{"formula": "Bi2Sb2S3Se3", "sg": "R3m", "xc": "PBE+D3(BJ)", "electron effective mass m* [m_0]": 0.19}
{"formula": "As2STe2", "case": "sheet", "xc": "PBE", "electron effective mass m* [m_0]": 0.09}
{"formula": "monoclinic ordered Si0.5Ge2.5N4", "sg": "Pm", "xc": "PBEsol", "electron effective mass m* [m_0]": 0.29}
{"formula": "orthorhombic ordered Zr0.8Ti0.2O2", "sg": "Immm", "xc": "r²SCAN+D3(BJ)-ATM", "remark": "doubtful", "electron effective mass m* [m_0]": 2.16}
{"formula": "trigonal AsBiGe2Te5", "sg": "P3m1", "xc": "rev-vdW-DF2", "remark": "doubtful: the gap is so narrow that the bands may be inverted", "electron effective mass m* [m_0]": 0.09}
{"formula": "trigonal Bi2Cd2Se5", "sg": "P-3m1", "xc": "rev-vdW-DF2", "remark": "doubtful: the gap is so narrow that the bands may be inverted", "electron effective mass m* [m_0]": 0.09}
{"formula": "RbLaSn2O6", "sg": "P4/mmm", "case": "+1.5% biaxial strain in the (100) plane", "xc": "PBEsol", "electron effective mass m* [m_0]": 0.18}
{"formula": "orthorhombic AlLuO3", "sg": "Imma", "case": "under +4.5% shear between [100] and [010]", "xc": "PBEsol", "electron effective mass m* [m_0]": 0.61}
{"formula": "Al3P2As", "sg": "P3m1", "case": "on the lattice of Ga3P2As", "xc": "PBE+D3", "electron effective mass m* [m_0]": 0.33}
{"formula": "tetragonal LaMgO4Y", "sg": "I4mm", "xc": "WC", "electron effective mass m* [m_0]": 0.53}
{"formula": "orthorhombic ordered Sn0.5Ge0.5O", "sg": "Cmc21", "case": "under an applied pressure of 4.5 GPa", "xc": "GLLB-SC", "electron effective mass m* [m_0]": 0.33}
{"formula": "cubic BaHf2O6Sr", "sg": "Fm-3m", "xc": "r²SCAN", "electron effective mass m* [m_0]": 0.48}